DFT results

GFN1-xTB (tight binding) run on 8H-SiC in P63mc, -1.5% uniaxial strain along [11-20] finished: direction-averaged hole mass m_h (harmonic mean) = 0.972 m0, energy relative to the unstrained structure = 2.836 meV atom⁻¹, uniaxial tensile stress (negative in compression) = -5.385 GPa [experimental value: unstrained SiC (phase not stated): hole mass = 1 m_e (mean value)]